DFT results

formula	theory	remark	upper bound on log10(k∞/s⁻¹) at 200 °C	upper bound on log10(k∞/s⁻¹) at 300 °C	upper bound on log10(k∞/s⁻¹) at 400 °C
gas-phase reaction VO(OEt)3 → VO(OEt)2 + OEt	a collision-limit estimate on ωB97M(2)//PBE0-D3(BJ)	not checked against measurements	-21.8	-14.5	-9.4
the gas-phase reaction BH2(OMe) → BH(OMe) + H	a collision-limit estimate on ωB97M(2)//PBE0-D3(BJ)	not checked against measurements	-31.4	-22.9	-17.0
gas-phase reaction TaMe3 → TaMe2 + Me	a collision-limit estimate on r2SCAN-D4//PBE0-D3(BJ)	not checked against measurements; a ground state's spin is unsure	-15.6	-9.9	-5.8
gas-phase reaction VCl2 → VCl + Cl	a collision-limit estimate on CCSD(T)//PBE0-D3(BJ)	not checked against measurements; the program warned about an electronic state; a large T1 diagnostic	-35.5	-26.3	-19.9